DFT results

- Gd6MoO12 (R-3), N_O (next to 4 Gd), doped with 8.33% nitrogen: DFT-PBEsol (remark: doubtful) lattice constant a 9.798 Å, lattice constant c 9.419 Å, mean distance from the doped site to its 4 nearest neighbours 2.276 Å, change in volume per atom 0.010 %
- TaSi2C3 (Cm): DFT (r2SCAN) lattice constant a 12.03 Å, lattice constant b 3.175 Å, lattice constant c 7.671 Å
- InB4P3Sb2 (Cm): r²SCAN+rVV10 lattice constant a 6.211 Å, lattice constant b 3.588 Å, lattice constant c 15.12 Å, density 4.919 g/cm³, mean distance to the nearest neighbour 2.076 Å, mean distance from In to its 3 nearest neighbours 2.414 Å
- B2 MnPd (Pm-3m), Ag substituting for Pd, 1 in 16: DFT-PBEsol lattice constant a 3.058 Å, mean distance from the doped site to its 8 nearest neighbours 2.683 Å, change in volume per atom 0.734 %
- TiAl3-type Pd3In (I4/mmm), Pb substituting for Pd (site 2 of 2), 1 in 24: DFT (r2SCAN) lattice constant a 4.085 Å, lattice constant c 7.828 Å, mean distance from the doped site to its 12 nearest neighbours 2.907 Å, change in volume per atom 2.185 %
- Hf4AuZnC2 (P-6m2): DFT (r2SCAN) lattice constant a 3.270 Å, lattice constant c 14.10 Å
- cadmium indium selenide (CdIn2Se4) (Fmm2): DFT (r2SCAN) lattice constant a 8.250 Å, lattice constant b 8.251 Å, lattice constant c 24.05 Å
- Hf2MnCo3 (R-3m): DFT-PBEsol lattice constant a 4.884 Å, lattice constant c 11.53 Å, density 12.31 g/cm³, mean distance to the nearest neighbour 2.514 Å, mean distance from Co to its 6 nearest neighbours 2.423 Å
- Co2Ni6SiGe3 (Pm): DFT (r2SCAN) lattice constant a 5.026 Å, lattice constant b 3.738 Å, lattice constant c 7.171 Å
- Ba4SSe3 (Pmmm), Te_Se (site 1 of 2), doped with 8.33% tellurium: hybrid DFT (HSE06) lattice constant a 4.664 Å, lattice constant b 6.614 Å, lattice constant c 9.347 Å, mean distance from the doped site to its 6 nearest neighbours 3.419 Å, change in volume per atom 1.212 %
- Ba3Ga2Si4 (C2/m), Sn_Ga, 1 out of 6: DFT (r2SCAN) lattice constant a 12.70 Å, lattice constant b 4.230 Å, lattice constant c 8.913 Å, mean distance from the doped site to its 3 nearest neighbours 2.638 Å, change in volume per atom 2.026 %
- Ti2Pt2GaSb (I-42d): DFT (r2SCAN) lattice constant a 6.087 Å, lattice constant c 12.15 Å, density 9.995 g/cm³, mean distance to the nearest neighbour 2.585 Å, shortest distance between two atoms 2.561 Å
- Cd4Zn2S5Te (P3m1): DFT (r2SCAN) lattice constant a 4.128 Å, lattice constant c 20.24 Å
- hcp elemental iron (P63/mmc), Al_Fe, 1 out of 36: DFT-PBEsol (remark: doubtful) lattice constant a 2.437 Å, lattice constant c 3.882 Å, mean distance from the doped site to its 12 nearest neighbours 2.469 Å, change in volume per atom 1.747 %
- Sc2IrPt (P4/mmm): DFT (r2SCAN) lattice constant a 3.234 Å, lattice constant c 6.550 Å, density 11.56 g/cm³, mean distance to the nearest neighbour 2.809 Å, shortest distance between two atoms 2.804 Å
- W2IrCo (P4/mmm), Cu_Co, 1 out of 8: DFT (r2SCAN) lattice constant a 3.806 Å, lattice constant c 3.861 Å, mean distance from the doped site to its 12 nearest neighbours 2.724 Å, change in volume per atom 0.323 %